First-principles data

1. N2 S1 Sb1 Ti4 (space group P-6m2, no. 187): r2SCAN width of the photon-energy range with hyperbolic dispersion 0.00 eV, average interband ε₂ between 800 and 2500 nm 41
2. CeRhTe (space group F-43m): r2SCAN electron effective mass m* 0.83 m_0